First-principles data

| crystal | symmetry | system | theory | remark | result | measured |
|---|---|---|---|---|---|---|
| CsH6KRbRh | No. 156 | - | r2SCAN | - | lowest optical phonon at the zone centre (negative if imaginary) 32.22 cm⁻¹; mean electronic relative permittivity 2.546; long-wavelength refractive index (mean over directions) 1.596; birefringence (extraordinary less ordinary index) 0.020 | - |
| AlAsGa2Sb2 | No. 156 | +2.25% uniaxial strain along [0001] | HSE06 | - | energy relative to the unstrained cell 4.692 meV/atom; uniaxial stress, positive in tension 2.453 GPa | - |
| PbSe2Sn | No. 123 | -0.8% biaxial strain in the (001) plane | BEEF-vdW | - | volume 29.5 Å³/atom | - |
| PtS4Sn | No. 164 | - | SevenNet-0+D3(BJ) (machine-learned potential) | - | shear modulus (Hill average) 22.03 GPa; Young's modulus (Hill average) 58.14 GPa; elastic constant C11 115.2 GPa; elastic constant C12 49.57 GPa; elastic constant C13 29.15 GPa; elastic constant C33 64.83 GPa | - |
| GeSiC2 | P-4m2 | - | r2SCAN0 | - | computed band gap 3.24 eV | - |
| MnPd2 | No. 71 | - | MACE-MPA-0 (machine-learned potential) | not the ground state | formation energy -0.23 eV/atom | - |
| ScTaMo4 | F-43m | - | SOGGA | - | volume 17.0 Å³/atom | - |
| NbZrCN | Pmm2 | - | PBEsol | - | density of states within about 0.2 eV of the Fermi level 0.242 states/eV per atom; shear modulus (Hill average) 157.8 GPa; Young's modulus (Hill average) 399.8 GPa; Poisson's ratio (Hill average) 0.267; longitudinal speed of sound in a polycrystal 8.052 km/s; transverse speed of sound in a polycrystal 4.539 km/s | - |
| CeSnO4 | P4/mmm | -3% biaxial strain in the (001) plane | r2SCAN+D3(BJ)-ATM | - | energy relative to the unstrained cell 33.56 meV/atom; mean in-plane stress, positive in tension -15.36 GPa | - |
| As3Ga3InN | No. 6 | - | PBEsol | - | density of states within about 0.2 eV of the Fermi level 0.062 states/eV per atom | - |
| ClLuO4Sb2 | No. 123 | +1.6% biaxial strain in the (100) plane | r2SCAN | - | computed smallest direct gap 1.942 eV | - |
| Ca2La2Ru | No. 123 | - | PET-OMat-S (machine-learned potential) | - | bulk modulus 35 GPa | - |
| Al3CHf6N2 | No. 12 | - | PBEsol | - | volume 15.7 Å³/atom | - |
| I4MgRb2 | No. 139 | - | LAK | - | mean electron effective mass 0.64 m_e | - |
| Ca2NbO4 | No. 139 | - | HSE06 | - | formation energy -2.79 eV/atom | - |
| GaPtZr | No. 194 | -0.75% uniaxial strain along [11-20] | r2SCAN | without LO-TO splitting | highest zone-center phonon frequency 250 cm-1 | - |
| Ag4ScZr | No. 123 | - | PET-OMat-S (machine-learned potential) | - | volume 19.1 Å³/atom | - |
| Si | No. 12 | +1% uniaxial strain along [100] | r2SCAN | - | lattice constant a 13.97 Å; lattice constant b 3.841 Å; lattice constant c 6.316 Å; density 2.218 g/cm³; mean distance to the nearest neighbour 2.340 Å; shortest distance from Si to its first shell of neighbours 2.313 Å | unstrained Si (α): density 2.33 g/cm³ (298 K) |
| Ni3S2 | No. 155 | - | rSCAN | - | density of states within about 0.2 eV of the Fermi level 0.398 states/eV per atom | - |
| Pd2PtSe3Te3 | No. 146 | - | PBEsol | - | density of states within about 0.4 eV of the Fermi level 0.421 states/eV per atom; shear modulus (Hill average) 31.85 GPa; Young's modulus (Hill average) 83.41 GPa; highest zone-centre vibration of the computed cell 197.5 cm⁻¹; energy of mixing from PdTeSe and PtTeSe in the P3m1 structure 2.213 meV/atom; Poisson's ratio (Hill average) 0.309 | - |
| In3N7Sc4 | No. 160 | -4.5% uniaxial strain along [0001] | PBEsol | without LO-TO splitting | highest zone-center phonon frequency 632 cm-1 | - |
| SeZr | No. 129 | - | HSE06 | - | volume 20.3 Å³/atom | - |
| BrLi10N3 | No. 187 | - | r2SCAN | - | computed band gap 1.91 eV | - |
| GeIn2Se4Sn | No. 10 | - | PBEsol | - | mean distance from the Se site to its 6 nearest neighbours 2.895 Å | - |
| Ti2TaMo3 | P3m1 | - | MACE-MPA-0 (machine-learned potential) | - | elastic constant C44 79.58 GPa; Poisson's ratio (Hill average) 0.367; longitudinal speed of sound in a polycrystal 5.341 km/s; transverse speed of sound in a polycrystal 2.448 km/s; elastic Debye temperature 323.9 K | - |
| Ba3O9PbSn2 | No. 164 | - | PBEsol | - | density of states within about 0.4 eV of the Fermi level 0.318 states/eV per atom; shear modulus (Hill average) 85.02 GPa; Young's modulus (Hill average) 211.4 GPa; elastic constant C11 248.8 GPa; elastic constant C12 79.29 GPa; elastic constant C13 83.77 GPa | - |
| AgBiRb2 | No. 63 | - | TASK | doubtful | hole mass (harmonic mean over directions) 3.159 m_e | - |
| Ca3GeO5 | P-43m | on the lattice of Sr3GeO5 | PBEsol | - | lowest optical phonon at the zone centre (negative if imaginary) -80.89 cm⁻¹; mean electronic relative permittivity 3.579; long-wavelength refractive index (mean over directions) 1.892; birefringence (extraordinary less ordinary index) 0.000 | - |
| NiTi2 | No. 139 | - | MACE-MPA-0 (machine-learned potential) | without LO-TO splitting | highest zone-center phonon frequency 303 cm-1 | - |
| Ag2BeSnTe4 | No. 82 | - | HISS+SOC | - | mean electron effective mass 0.27 m_e | - |
| FeHf2Zn3 | No. 166 | - | MACE-MPA-0 (machine-learned potential) | - | formation energy -0.17 eV/atom | - |
| Ag2HgS4Sn | No. 121 | +0.5% uniaxial strain along [001] | r2SCAN+SOC | - | energy relative to the unstrained cell 0.052 meV/atom; uniaxial stress, positive in tension 0.136 GPa | - |